Compound & Space group & System & Method & Remark & Substitution energy [eV] \\
\hline
magnesium vanadium oxide MgVO$_{3}$ & Cmcm & Na on the Mg site, sublattice concentration 1/6 & HSE06 & doubtful: it includes the strain energy of another functional's geometry & 3.0 \\
Al$_{5}$PSb$_{4}$ & Cm & S on the P site, sublattice concentration 1/5 & PET-MAD-S 1.6 (machine-learned potential) & - & -0.3 \\
indium aluminum antimonide InAl$_{5}$Sb$_{6}$ & P3m1 & Pb on the In site, sublattice concentration 1/4 & HSE06 & doubtful: it includes the strain energy of another functional's geometry & 1.3 \\
Ni$_{3}$CuAl$_{4}$ intermetallic & Pmmm & Ge on the Al site (next to 8 Ni), sublattice concentration 1/16 & optB88-vdW & doubtful: it includes the strain energy of another functional's geometry & 1.3 \\
cobalt zinc carbide Co$_{3}$ZnC & R$\bar{3}$m & Mg on the Zn site, sublattice concentration 1/7 & PBEsol & - & -0.2 \\
BaSi$_{4}$O$_{9}$ & P$\bar{6}$c2 & Ru on the Si site (4-fold site), sublattice concentration 1/8 & OFR2 & doubtful: it includes the strain energy of another functional's geometry & 6.8 \\
Ag$_{4}$Al$_{3}$ intermetallic & I4mm & Sn on the Al site (site 3 of 3), sublattice concentration 1/15 & PBEsol & - & 0.5 \\
AgCuIn$_{4}$ intermetallic & Fmmm & Pt on the Cu site, sublattice concentration 1/4 & PBEsol & - & -1.3 \\
zirconium(IV) oxide (ZrO$_{2}$) & Pca2$_{1}$ & Y on the Zr site, sublattice concentration 1/8 & r2SCAN+rVV10 & doubtful: it includes the strain energy of another functional's geometry & 2.4 \\
MgY$_{4}$Rh$_{5}$ intermetallic & P4/mmm & Ti on the Y site (14-fold site), sublattice concentration 1/16 & r²SCAN & - & 0.4 \\
scandium aluminum oxide Sc$_{3}$AlO & Pm$\bar{3}$m & Ga on the Al site, sublattice concentration 1/8 & HSE06 & - & -0.3 \\
Zr$_{5}$Ir$_{3}$ intermetallic & P6$_{3}$/mcm & Ti on the Zr site (8-fold site), sublattice concentration 1/20 & BLYP & doubtful: it includes the strain energy of another functional's geometry & -0.2 \\
Hg$_{2}$SiS$_{4}$ & I$\bar{4}$ & Al on the Hg site (site 2 of 2), sublattice concentration 1/10 & PBEsol & - & -0.9 \\
In$_{2}$Al$_{2}$AsSb$_{3}$ & Cm & Te on the As site (next to 3 Al and 1 In), sublattice concentration 1/6 & mBEEF & doubtful: it includes the strain energy of another functional's geometry & 0.4 \\
lanthanum copper oxide La$_{2}$Cu$_{2}$O$_{5}$ & Pbam & Zn on the Cu site, sublattice concentration 1/8 & optB88-vdW & doubtful: it includes the strain energy of another functional's geometry & -1.1 \\
Pt$_{6}$AuGa intermetallic & P4/mmm & Ag on the Au site, sublattice concentration 1/4 & HSE06 & doubtful: it includes the strain energy of another functional's geometry & -0.1 \\